Simulation summary

Crystal  Method  Remark  ΔE_diss(0 K) [eV]
gas-phase dissociation SbH2Me → SbH2 + CH3  PBE0-D3(BJ)//ωB97X-D3(BJ)  not checked against measurements  2.36
unimolecular decomposition of TeOF₄(g) to TeF₄(g) and O(g)  B2GP-PLYP-D3(BJ)//ωB97X-D3(BJ)  not checked against measurements  1.68